Calculated properties

1. Sc5Al3N8 (Immm): r²SCAN+D3(BJ)-ATM average volume per atom 10.3 A^3/atom